Simulation summary

When the band of the Si-O stretch of OH bonded to Hf and Si (one mode per cell) at the reacting site after the step O-H* + Hf(OMe)4 → O-Hf(OMe)3* + MeOH on hydroxylated α-cristobalite SiO2(101) (single silanols, 4.9 OH/nm²) (1.6 nm² supercell) is calculated with PBEsol (remark: not checked against measurements; the product may have lower forms; rough, from few k-points), the infrared intensity per cell, sum of the two in-plane polarizations is 170 km/mol.
We ran PBEsol on the band of the antisymmetric deformation of CH3 bonded to C (mixed with the antisymmetric deformation of CH3 bonded to O; 4 modes per cell) at the reacting site after the step Si-H* + Hf(MeCp)2Me(OMe) → Si-Hf(MeCp)2(OMe)* + CH4 on Si(100)-(2×1):H with one H bonded to each Si of every dimer (1.2 nm² supercell) (remark: not checked against measurements; the product may have lower forms; rough, from few k-points) and found that its infrared intensity per cell, sum of the two in-plane polarizations is 14 km/mol.